Computed values

formula & symmetry & system & functional & remark & result \\
\hline
CoNiAl$_2$ & No. 123 & - & PET-OMat-S (machine-learned potential) & - & volume 11.8 Å³ per atom \\
WGeSi & No. 107 & (110) face, film 9.2 angstroms in thickness & rev-vdW-DF2 & - & work function 4.66 eV \\
antiperovskite Ni$_3$CdC & No. 221 & - & PBEsol & doubtful & density of states within about 0.4 eV of the Fermi level 0.648 states/eV per atom \\
ordered Sn$_{0.2}$Si$_{0.8}$C & No. 156 & Ga replacing Si (GaSi) (site 4 of 4), site fraction 1/16 & r2SCAN & - & substitution energy 1.73 eV \\
TaSiC$_2$ & No. 156 & neutral Ta-on-Si antisite defect (TaSi) (site 1 of 3), 36-atom simulation cell & PBE & - & mean outward shift of the defect site's first shell of neighbours 0.145 Å; largest shift of a host atom 0.202 Å \\
Ni$_4$AgCuSnSb & No. 119 & - & PBE & doubtful: it includes the strain energy of another functional's geometry & energy of mixing from Ni4AgCuSn2 and Ni4AgCuSb2 in the P4/mmm structure -7.174 meV/atom \\
orthorhombic nickel monogermanide & - & (010) face, film 5.2 angstroms in thickness & PBE & - & work function 4.44 eV \\
IrNiAs & No. 129 & neutral Ir-on-As antisite defect (IrAs), 24-atom supercell, referenced to the pure elements & PBE & doubtful: it includes the strain energy of another functional's geometry & formation energy 2.82 eV \\
Cs2GeCl6 & - & (111) film, about 11 Å thick & HSE06 & - & calculated smallest direct gap 3.656 eV \\
BaFe$_2$Al$_9$ & No. 191 & Ga replacing Fe (GaFe), site fraction 1/4 & PBE & - & density of states within about 0.4 eV of the Fermi level 0.302 states/eV per atom \\
AlVSe$_2$Te$_2$ & No. 6 & nanosheet, number of layers: 2 & LDA & doubtful & work function 5.41 eV \\
HfO2 & C2/m & (100) surface, 18.9 Å film & r2SCAN & - & ionization potential 5.91 eV \\
W$_2$Mo & No. 69 & (001) face, film 20.0 angstroms in thickness & r2SCAN & - & density of states within about 0.2 eV of the Fermi level 0.544 states/eV per atom \\
ScSi2TaO8 & I-4m2 & neutral Sc-on-Ta antisite, 48-atom cell & PBE & - & mean outward shift of the defect site's first shell of neighbours 0.101 Å; largest shift of a host atom 0.140 Å \\
Ca2NH & P-3m1 & (10-10) surface, 9.0 Å film & LDA & - & electron affinity 1.55 eV \\
Ti$_6$BSi$_2$ & No. 189 & neutral Ti-site vacancy (VTi) (11-fold site), 27-atom simulation cell & LDA & - & density of states within about 0.4 eV of the Fermi level 0.910 states/eV per atom \\